Relaxed structures from a DFT study of W on Au's site at the 1/2⟨110⟩ edge dislocation in Au (Fm-3m)

They can include metastable forms and reference structures, such as a clean host or a free molecule. Learned potentials proposed many of the starting structures, and made any amorphous part.

The defect in the dipole's cell (Au743W), relaxed in PBEsol with the first 500 atoms held:
744
Lattice="45.2454 0 0 0.075 28.1256 2.5003 0 0 10.0012" pbc="T T T"
Au 8.725 1.284 0.74
Au 23.876 1.319 0.722
Au 11.742 1.388 0.701
Au 14.77 1.437 0.68
Au 17.816 1.442 0.676
Au 20.855 1.407 0.688
Au 36.059 7.801 0.727
Au 38.954 7.782 0.73
Au 41.85 7.791 0.73
Au 44.748 7.834 0.726
Au 2.397 7.917 0.72
Au 30.279 7.947 0.721
Au 33.164 7.853 0.723
Au 5.265 8.04 0.729
Au 27.429 8.082 0.746
Au 2.692 1.002 0.824
Au 29.917 1.037 0.81
Au 5.706 1.143 0.784
Au 26.898 1.184 0.766
Au 8.085 8.195 0.786
Au 24.631 8.24 0.828
Au 10.857 8.327 0.906
Au 21.872 8.342 0.965
Au 19.122 8.338 1.106
Au 13.607 8.359 1.054
Au 16.362 8.323 1.15
Au 13.216 3.692 1.431
Au 16.287 3.703 1.404
Au 19.368 3.695 1.414
Au 7.133 3.493 1.539
Au 25.469 3.533 1.517
Au 10.166 3.622 1.484
Au 22.427 3.647 1.46
Au 37.453 3.122 1.637
Au 40.42 3.116 1.639
Au 1.121 3.234 1.616
Au 34.482 3.171 1.627
Au 43.388 3.154 1.634
Au 31.498 3.261 1.604
Au 4.117 3.352 1.584
Au 28.494 3.389 1.567
Au 0.866 10.234 1.57
Au 3.706 10.35 1.588
Au 31.834 10.263 1.575
Au 29.002 10.393 1.602
Au 6.524 10.511 1.628
Au 26.188 10.561 1.65
Au 9.333 10.673 1.691
Au 23.378 10.706 1.72
Au 6.395 17.71 1.705
Au 26.344 17.747 1.695
Au 9.23 17.838 1.727
Au 12.082 17.915 1.736
Au 14.941 17.947 1.742
Au 17.8 17.95 1.741
Au 20.657 17.926 1.733
Au 23.508 17.863 1.718
Au 12.148 10.764 1.77
Au 14.959 10.774 1.836
Au 17.758 10.766 1.849
Au 20.563 10.766 1.799
Au 14.734 5.961 2.128
Au 17.836 5.956 2.11
Au 11.62 5.932 2.216
Au 20.948 5.943 2.174
Au 27.104 5.74 2.337
Au 8.536 5.837 2.303
Au 24.056 5.868 2.272
Au 38.944 5.437 2.425
Au 33.065 5.519 2.405
Au 36.009 5.46 2.419
Au 41.877 5.451 2.424
Au 44.818 5.5 2.414
Au 2.53 5.586 2.391
Au 30.101 5.614 2.378
Au 5.511 5.705 2.356
Au 22.379 27.209 2.439
Au 13.37 27.258 2.431
Au 16.373 27.289 2.425
Au 19.377 27.273 2.427
Au 5.064 12.825 2.466
Au 27.656 12.873 2.475
Au 7.881 12.995 2.504
Au 24.837 13.035 2.514
Au 10.707 13.117 2.546
Au 4.35 26.916 2.527
Au 28.402 26.956 2.511
Au 7.366 27.061 2.485
Au 25.385 27.099 2.469
Au 10.372 27.181 2.451
Au 22.01 13.134 2.558
Au 13.537 13.169 2.586
Au 16.361 13.175 2.608
Au 19.182 13.169 2.596
Au 7.691 20.152 2.58
Au 10.581 20.245 2.574
Au 25.055 20.183 2.568
Au 13.479 20.298 2.568
Au 16.376 20.317 2.565
Au 19.271 20.307 2.564
Au 22.166 20.265 2.566
Au 10.233 1.343 3.22
Au 25.387 1.255 3.243
Au 13.253 1.419 3.188
Au 16.292 1.444 3.176
Au 19.338 1.43 3.18
Au 22.366 1.37 3.203
Au 34.611 7.822 3.225
Au 37.507 7.788 3.229
Au 40.402 7.783 3.231
Au 43.299 7.808 3.229
Au 0.952 7.87 3.223
Au 31.719 7.895 3.221
Au 3.836 7.973 3.221
Au 28.848 8.009 3.228
Au 6.682 8.115 3.25
Au 1.189 0.941 3.341
Au 31.423 0.972 3.329
Au 4.198 1.07 3.305
Au 28.408 1.109 3.289
Au 7.216 1.216 3.263
Au 26.023 8.162 3.279
Au 9.475 8.27 3.34
Au 6.448 15.313 3.343
Au 26.282 15.355 3.34
Au 23.248 8.304 3.393
Au 9.273 15.454 3.371
Au 12.109 15.536 3.394
Au 20.619 15.545 3.396
Au 23.454 15.48 3.37
Au 14.947 15.566 3.411
Au 17.783 15.567 3.412
Au 6.047 22.423 3.434
Au 9.021 22.534 3.402
Au 26.699 22.46 3.42
Au 11.973 22.612 3.381
Au 20.78 22.63 3.375
Au 23.728 22.563 3.391
Au 14.911 22.654 3.371
Au 17.844 22.66 3.369
Au 12.233 8.358 3.48
Au 20.498 8.352 3.541
Au 14.983 8.34 3.616
Au 17.743 8.322 3.647
Au 14.748 3.701 3.913
Au 17.829 3.701 3.905
Au 20.9 3.68 3.934
Au 26.984 3.461 4.044
Au 8.648 3.562 4.013
Au 23.95 3.597 3.988
Au 11.689 3.666 3.956
Au 35.969 3.141 4.133
Au 41.903 3.13 4.138
Au 32.992 3.211 4.118
Au 44.876 3.189 4.128
Au 2.616 3.289 4.102
Au 29.999 3.321 4.088
Au 5.622 3.421 4.063
Au 2.288 10.285 4.078
Au 30.415 10.321 4.086
Au 5.117 10.426 4.105
Au 27.593 10.475 4.123
Au 7.929 10.596 4.157
Au 24.784 10.642 4.183
Au 10.74 10.73 4.23
Au 7.81 17.78 4.218
Au 24.928 17.812 4.209
Au 10.655 17.883 4.233
Au 13.511 17.936 4.24
Au 19.228 17.942 4.238
Au 22.084 17.901 4.227
Au 16.371 17.952 4.243
Au 4.433 24.638 4.248
Au 28.315 24.678 4.233
Au 7.445 24.777 4.207
Au 25.305 24.813 4.193
Au 10.434 24.886 4.177
Au 22.317 24.912 4.167
Au 13.409 24.956 4.161
Au 16.376 24.985 4.156
Au 19.343 24.97 4.157
Au 21.971 10.748 4.261
Au 13.555 10.776 4.307
Au 19.159 10.769 4.331
Au 16.359 10.767 4.351
Au 16.286 5.958 4.608
Au 19.389 5.955 4.633
Au 22.508 5.913 4.725
Au 13.179 5.955 4.667
Au 7.017 5.772 4.833
Au 25.588 5.808 4.809
Au 10.07 5.893 4.764
Au 37.477 5.444 4.924
Au 40.41 5.44 4.926
Au 1.049 5.539 4.904
Au 34.539 5.485 4.914
Au 43.346 5.471 4.921
Au 4.016 5.642 4.875
Au 31.586 5.562 4.893
Au 28.608 5.674 4.86
Au 11.871 27.226 4.939
Au 20.878 27.247 4.931
Au 14.871 27.28 4.927
Au 17.875 27.287 4.926
Au 3.654 12.743 4.95
Au 29.065 12.788 4.957
Au 6.472 12.912 4.985
Au 26.247 12.959 4.994
Au 9.293 13.065 5.025
Au 23.424 13.094 5.036
Au 5.859 26.99 5.006
Au 26.892 27.03 4.989
Au 8.871 27.126 4.967
Au 23.88 27.16 4.952
Au 12.122 13.151 5.067
Au 14.95 13.175 5.101
Au 17.771 13.173 5.106
Au 20.595 13.158 5.079
Au 6.256 20.09 5.077
Au 26.49 20.126 5.065
Au 9.134 20.204 5.078
Au 23.612 20.23 5.068
Au 12.03 20.277 5.071
Au 14.928 20.312 5.066
Au 17.823 20.316 5.064
Au 20.719 20.291 5.065
Au 8.725 1.284 5.741
Au 23.876 1.319 5.722
Au 11.742 1.388 5.702
Au 14.77 1.437 5.68
Au 17.816 1.442 5.676
Au 20.855 1.407 5.689
Au 36.059 7.801 5.728
Au 38.954 7.782 5.73
Au 41.85 7.791 5.731
Au 44.748 7.834 5.727
Au 2.397 7.917 5.721
Au 30.279 7.947 5.722
Au 33.164 7.853 5.723
Au 5.265 8.04 5.729
Au 27.429 8.082 5.746
Au 2.692 1.002 5.825
Au 29.917 1.037 5.81
Au 5.706 1.143 5.785
Au 26.898 1.184 5.767
Au 8.085 8.195 5.787
Au 24.631 8.24 5.829
Au 5.039 15.228 5.826
Au 27.692 15.272 5.823
Au 10.857 8.327 5.907
Au 7.859 15.39 5.858
Au 24.869 15.425 5.856
Au 10.69 15.503 5.884
Au 22.037 15.52 5.884
Au 13.528 15.556 5.904
Au 16.365 15.569 5.914
Au 19.2 15.56 5.907
Au 7.538 22.482 5.917
Au 25.21 22.516 5.904
Au 10.499 22.578 5.89
Au 13.443 22.638 5.875
Au 19.311 22.649 5.871
Au 22.252 22.601 5.881
Au 16.378 22.661 5.87
Au 21.872 8.342 5.966
Au 19.122 8.338 6.106
Au 13.607 8.359 6.054
Au 16.362 8.323 6.15
Au 13.216 3.692 6.431
Au 16.287 3.703 6.404
Au 19.368 3.695 6.415
Au 7.133 3.493 6.54
Au 25.469 3.533 6.517
Au 10.166 3.622 6.485
Au 22.427 3.648 6.46
Au 37.453 3.122 6.637
Au 40.42 3.116 6.64
Au 1.121 3.234 6.617
Au 34.482 3.171 6.628
Au 43.388 3.154 6.635
Au 31.498 3.261 6.605
Au 4.117 3.352 6.585
Au 28.494 3.389 6.568
Au 0.866 10.234 6.57
Au 3.706 10.35 6.589
Au 31.834 10.263 6.576
Au 29.002 10.393 6.602
Au 6.524 10.511 6.628
Au 26.188 10.561 6.65
Au 9.333 10.673 6.692
Au 23.378 10.706 6.721
Au 6.395 17.71 6.705
Au 26.344 17.747 6.696
Au 9.23 17.838 6.727
Au 12.082 17.915 6.737
Au 14.941 17.947 6.742
Au 17.8 17.95 6.742
Au 20.657 17.926 6.733
Au 23.508 17.863 6.719
Au 5.942 24.71 6.727
Au 26.807 24.749 6.711
Au 8.942 24.836 6.69
Au 11.923 24.926 6.667
Au 20.829 24.947 6.661
Au 23.809 24.867 6.678
Au 14.893 24.976 6.658
Au 17.859 24.983 6.656
Au 12.148 10.764 6.77
Au 14.959 10.774 6.837
Au 17.758 10.766 6.85
Au 20.563 10.766 6.8
Au 14.734 5.961 7.129
Au 17.836 5.956 7.11
Au 11.62 5.933 7.217
Au 20.948 5.943 7.175
Au 27.104 5.74 7.338
Au 8.536 5.837 7.304
Au 24.056 5.868 7.272
Au 38.944 5.437 7.426
Au 33.065 5.519 7.405
Au 36.009 5.46 7.42
Au 41.877 5.451 7.425
Au 44.818 5.5 7.414
Au 2.53 5.586 7.392
Au 30.101 5.614 7.378
Au 5.511 5.705 7.356
Au 22.379 27.209 7.44
Au 13.37 27.258 7.432
Au 16.373 27.289 7.426
Au 19.377 27.273 7.427
Au 5.064 12.825 7.467
Au 27.656 12.873 7.475
Au 7.881 12.995 7.505
Au 24.837 13.035 7.515
Au 10.707 13.117 7.547
Au 4.35 26.916 7.527
Au 28.402 26.956 7.511
Au 7.366 27.061 7.486
Au 25.385 27.099 7.47
Au 10.372 27.181 7.452
Au 22.01 13.134 7.559
Au 13.537 13.169 7.587
Au 16.361 13.175 7.608
Au 19.182 13.169 7.597
Au 7.691 20.152 7.581
Au 10.581 20.245 7.575
Au 25.055 20.183 7.569
Au 13.479 20.298 7.568
Au 16.376 20.317 7.565
Au 19.271 20.307 7.565
Au 22.166 20.265 7.567
Au 10.233 1.343 8.22
Au 25.387 1.255 8.244
Au 13.253 1.419 8.188
Au 16.292 1.444 8.177
Au 19.338 1.43 8.18
Au 22.366 1.37 8.203
Au 34.611 7.822 8.226
Au 37.507 7.788 8.23
Au 40.402 7.783 8.231
Au 43.299 7.808 8.229
Au 0.952 7.87 8.224
Au 31.719 7.895 8.221
Au 3.836 7.973 8.222
Au 28.848 8.009 8.229
Au 1.189 0.941 8.341
Au 31.423 0.972 8.329
Au 4.198 1.07 8.306
Au 28.408 1.109 8.289
Au 7.216 1.216 8.263
Au 6.682 8.115 8.25
Au 26.023 8.162 8.279
Au 9.475 8.27 8.34
Au 6.448 15.313 8.344
Au 26.282 15.355 8.34
Au 23.248 8.304 8.393
Au 9.273 15.454 8.372
Au 12.109 15.536 8.395
Au 20.619 15.545 8.397
Au 23.454 15.48 8.37
Au 14.947 15.566 8.411
Au 17.783 15.567 8.413
Au 6.047 22.423 8.435
Au 9.021 22.534 8.402
Au 26.699 22.46 8.421
Au 11.973 22.612 8.381
Au 20.78 22.63 8.375
Au 23.728 22.563 8.391
Au 14.911 22.654 8.372
Au 17.844 22.66 8.37
Au 12.233 8.358 8.481
Au 20.498 8.352 8.541
Au 14.983 8.34 8.616
Au 17.743 8.322 8.647
Au 14.749 3.701 8.913
Au 17.829 3.701 8.905
Au 20.9 3.68 8.934
Au 26.984 3.461 9.044
Au 8.648 3.562 9.013
Au 23.95 3.597 8.989
Au 11.689 3.666 8.957
Au 35.969 3.141 9.134
Au 41.903 3.13 9.139
Au 32.992 3.211 9.118
Au 44.876 3.189 9.128
Au 2.616 3.289 9.102
Au 29.999 3.321 9.088
Au 5.622 3.421 9.064
Au 2.288 10.285 9.078
Au 30.415 10.321 9.087
Au 5.117 10.426 9.106
Au 27.593 10.475 9.123
Au 7.928 10.596 9.157
Au 24.784 10.642 9.183
Au 10.74 10.73 9.23
Au 7.81 17.78 9.219
Au 24.928 17.812 9.209
Au 10.655 17.883 9.233
Au 13.511 17.936 9.24
Au 19.228 17.942 9.238
Au 22.084 17.901 9.227
Au 16.371 17.952 9.243
Au 4.433 24.638 9.249
Au 28.315 24.678 9.234
Au 7.445 24.777 9.207
Au 25.305 24.813 9.193
Au 10.434 24.886 9.177
Au 22.317 24.912 9.168
Au 13.409 24.956 9.161
Au 16.376 24.985 9.156
Au 19.343 24.97 9.158
Au 21.971 10.748 9.261
Au 13.555 10.776 9.308
Au 19.159 10.769 9.332
Au 16.359 10.767 9.352
Au 16.286 5.958 9.609
Au 19.389 5.955 9.633
Au 22.508 5.913 9.726
Au 13.179 5.955 9.667
Au 7.017 5.772 9.833
Au 25.588 5.808 9.81
Au 10.07 5.893 9.765
Au 37.477 5.444 9.924
Au 40.41 5.44 9.926
Au 1.049 5.539 9.905
Au 34.539 5.485 9.914
Au 43.346 5.471 9.921
Au 4.016 5.642 9.875
Au 31.586 5.562 9.893
Au 28.608 5.674 9.86
Au 11.871 27.226 9.94
Au 20.878 27.247 9.932
Au 14.871 27.28 9.928
Au 17.875 27.287 9.926
Au 3.654 12.743 9.951
Au 29.065 12.788 9.958
Au 6.472 12.912 9.985
Au 26.247 12.959 9.995
Au 9.293 13.065 10.026
Au 23.424 13.094 10.037
Au 5.859 26.99 10.006
Au 26.892 27.03 9.989
Au 8.871 27.126 9.967
Au 23.88 27.16 9.953
Au 12.122 13.151 10.068
Au 14.95 13.175 10.101
Au 17.771 13.173 10.107
Au 20.595 13.158 10.08
Au 6.256 20.09 10.078
Au 26.49 20.126 10.065
Au 9.134 20.204 10.079
Au 23.612 20.23 10.069
Au 12.03 20.277 10.071
Au 14.928 20.312 10.066
Au 17.823 20.316 10.065
Au 20.719 20.291 10.066
Au 5.039 15.228 10.826
Au 27.692 15.272 10.824
Au 7.859 15.39 10.859
Au 24.869 15.425 10.856
Au 10.69 15.503 10.884
Au 22.037 15.52 10.884
Au 13.528 15.556 10.905
Au 16.365 15.569 10.915
Au 19.2 15.56 10.907
Au 7.538 22.482 10.917
Au 25.21 22.516 10.904
Au 10.499 22.578 10.89
Au 13.443 22.638 10.875
Au 19.311 22.649 10.872
Au 22.252 22.601 10.882
Au 16.378 22.661 10.87
Au 5.941 24.71 11.727
Au 26.807 24.749 11.712
Au 8.942 24.836 11.691
Au 11.923 24.926 11.668
Au 20.829 24.947 11.661
Au 23.809 24.867 11.679
Au 14.893 24.976 11.658
Au 17.859 24.983 11.656
Au 32.928 0.917 0.845
Au 35.927 0.838 0.868
Au 38.93 0.8 0.875
Au 41.934 0.825 0.872
Au 44.932 0.892 0.854
Au 37.541 10.157 1.548
Au 40.397 10.151 1.548
Au 34.685 10.186 1.559
Au 43.256 10.17 1.557
Au 0.769 17.395 1.593
Au 31.974 17.426 1.593
Au 3.58 17.543 1.66
Au 29.163 17.584 1.655
W 38.998 19.745 2.186
Au 36.263 19.769 2.232
Au 41.735 19.766 2.226
Au 36.146 12.55 2.382
Au 38.98 12.539 2.37
Au 41.813 12.54 2.38
Au 33.308 12.598 2.41
Au 44.653 12.574 2.406
Au 2.242 12.671 2.434
Au 30.477 12.71 2.44
Au 44.508 19.749 2.366
Au 33.491 19.772 2.372
Au 2.03 19.862 2.497
Au 30.722 19.899 2.497
Au 4.838 20.019 2.565
Au 27.91 20.056 2.555
Au 34.448 26.705 2.597
Au 37.463 26.655 2.626
Au 40.536 26.65 2.628
Au 43.553 26.686 2.604
Au 1.327 26.783 2.569
Au 31.427 26.815 2.556
Au 34.75 14.946 3.215
Au 37.579 14.939 3.176
Au 40.396 14.935 3.175
Au 43.225 14.93 3.212
Au 0.809 15.001 3.264
Au 31.922 15.033 3.265
Au 3.631 15.141 3.305
Au 29.101 15.185 3.304
Au 37.433 0.813 3.368
Au 40.428 0.807 3.37
Au 34.429 0.872 3.36
Au 43.433 0.854 3.367
Au 32.753 22.209 3.533
Au 45.229 22.182 3.548
Au 3.032 22.292 3.485
Au 29.709 22.329 3.471
Au 42.176 22.147 3.649
Au 35.806 22.158 3.635
Au 38.997 22.088 3.702
Au 38.995 17.379 3.893
Au 38.969 10.15 4.046
Au 36.173 17.311 3.984
Au 41.817 17.302 3.982
Au 38.937 3.11 4.14
Au 33.257 10.217 4.066
Au 36.113 10.166 4.053
Au 41.826 10.156 4.052
Au 44.685 10.194 4.063
Au 44.618 17.346 4.054
Au 33.371 17.369 4.056
Au 2.18 17.46 4.129
Au 30.563 17.499 4.127
Au 4.987 17.628 4.187
Au 27.754 17.669 4.18
Au 34.382 24.444 4.349
Au 1.403 24.507 4.302
Au 31.345 24.54 4.289
Au 37.449 24.374 4.389
Au 40.543 24.372 4.393
Au 43.612 24.426 4.359
Au 40.374 19.766 4.648
Au 37.627 19.768 4.651
Au 34.874 19.743 4.801
Au 43.127 19.729 4.794
Au 37.564 12.537 4.873
Au 40.396 12.532 4.873
Au 43.234 12.547 4.893
Au 0.826 12.615 4.921
Au 31.891 12.646 4.926
Au 34.726 12.563 4.896
Au 0.633 19.797 4.939
Au 32.122 19.828 4.942
Au 3.419 19.942 5.037
Au 29.332 19.981 5.031
Au 2.841 26.846 5.048
Au 29.913 26.883 5.034
Au 38.999 26.633 5.116
Au 35.961 26.675 5.117
Au 42.04 26.664 5.122
Au 45.067 26.733 5.092
Au 32.935 26.759 5.083
Au 36.166 14.929 5.697
Au 38.988 14.94 5.659
Au 41.808 14.92 5.695
Au 33.337 14.982 5.742
Au 44.638 14.959 5.74
Au 32.93 0.915 5.846
Au 2.221 15.064 5.786
Au 30.51 15.103 5.786
Au 35.934 0.838 5.866
Au 38.931 0.806 5.877
Au 41.927 0.825 5.87
Au 44.929 0.89 5.855
Au 28.196 22.395 5.94
Au 1.504 22.233 6.018
Au 31.234 22.265 6.003
Au 4.548 22.358 5.954
Au 34.317 22.171 6.106
Au 43.664 22.152 6.122
Au 37.416 22.129 6.169
Au 40.57 22.125 6.175
Au 37.595 17.332 6.428
Au 40.394 17.329 6.427
Au 40.397 10.148 6.549
Au 37.541 10.153 6.549
Au 34.785 17.339 6.518
Au 43.204 17.323 6.515
Au 34.684 10.185 6.56
Au 43.256 10.169 6.558
Au 0.773 17.393 6.593
Au 31.97 17.424 6.594
Au 3.58 17.544 6.662
Au 29.162 17.584 6.658
Au 32.865 24.482 6.825
Au 45.128 24.456 6.837
Au 2.919 24.569 6.774
Au 29.829 24.606 6.76
Au 35.924 24.401 6.88
Au 38.995 24.38 6.887
Au 42.068 24.392 6.887
Au 36.251 19.743 7.242
Au 41.75 19.738 7.236
Au 39 19.765 7.155
Au 36.146 12.545 7.384
Au 38.98 12.532 7.369
Au 41.814 12.535 7.382
Au 33.309 12.599 7.412
Au 44.652 12.575 7.408
Au 2.242 12.671 7.435
Au 30.477 12.71 7.442
Au 33.503 19.773 7.375
Au 44.498 19.751 7.369
Au 2.022 19.864 7.493
Au 30.731 19.9 7.492
Au 4.83 20.02 7.566
Au 27.919 20.057 7.556
Au 40.515 26.649 7.622
Au 34.454 26.708 7.601
Au 37.485 26.654 7.62
Au 43.547 26.689 7.608
Au 1.33 26.784 7.573
Au 31.425 26.816 7.561
Au 37.578 14.925 8.177
Au 40.397 14.921 8.176
Au 43.222 14.934 8.219
Au 34.753 14.95 8.221
Au 0.808 15.002 8.263
Au 31.923 15.033 8.265
Au 3.63 15.142 8.308
Au 29.101 15.185 8.307
Au 37.43 0.817 8.374
Au 40.432 0.811 8.376
Au 34.43 0.868 8.359
Au 43.431 0.85 8.366
Au 32.766 22.209 8.545
Au 3.04 22.291 8.477
Au 29.702 22.327 8.462
Au 38.991 22.136 8.649
Au 45.216 22.183 8.561
Au 35.914 22.14 8.672
Au 42.069 22.129 8.683
Au 38.995 17.318 8.905
Au 38.969 10.15 9.049
Au 36.194 17.326 8.974
Au 41.794 17.319 8.97
Au 38.937 3.111 9.143
Au 33.256 10.216 9.067
Au 36.113 10.168 9.054
Au 41.825 10.157 9.053
Au 44.686 10.194 9.063
Au 44.611 17.345 9.051
Au 33.378 17.368 9.054
Au 2.176 17.462 9.131
Au 30.567 17.499 9.129
Au 4.986 17.629 9.186
Au 27.756 17.67 9.179
Au 34.398 24.428 9.344
Au 1.405 24.504 9.304
Au 31.343 24.537 9.291
Au 37.465 24.386 9.404
Au 40.526 24.382 9.406
Au 43.594 24.41 9.355
Au 37.638 19.759 9.723
Au 40.362 19.758 9.72
Au 34.875 19.743 9.806
Au 43.126 19.73 9.8
Au 37.564 12.543 9.876
Au 40.397 12.538 9.875
Au 43.233 12.549 9.895
Au 0.824 12.617 9.921
Au 31.893 12.648 9.926
Au 34.727 12.566 9.898
Au 0.634 19.796 9.933
Au 32.12 19.827 9.937
Au 3.417 19.943 10.04
Au 29.333 19.981 10.034
Au 2.84 26.846 10.05
Au 29.913 26.883 10.036
Au 35.966 26.675 10.113
Au 38.999 26.65 10.13
Au 42.034 26.663 10.117
Au 45.061 26.727 10.088
Au 32.94 26.753 10.079
Au 36.174 14.95 10.7
Au 38.988 14.943 10.675
Au 41.802 14.941 10.698
Au 33.341 14.985 10.742
Au 44.635 14.962 10.74
Au 2.219 15.066 10.786
Au 30.513 15.104 10.786
Au 28.193 22.395 10.943
Au 1.528 22.228 11.01
Au 31.211 22.26 10.995
Au 4.552 22.357 10.958
Au 43.671 22.147 11.095
Au 34.309 22.166 11.08
Au 37.536 22.101 11.238
Au 40.451 22.098 11.237
Au 37.608 17.383 11.444
Au 40.385 17.382 11.444
Au 34.791 17.344 11.516
Au 43.198 17.329 11.513
Au 32.863 24.477 11.814
Au 45.129 24.45 11.826
Au 2.921 24.569 11.776
Au 29.826 24.607 11.761
Au 35.928 24.386 11.855
Au 38.996 24.412 11.922
Au 42.063 24.375 11.863
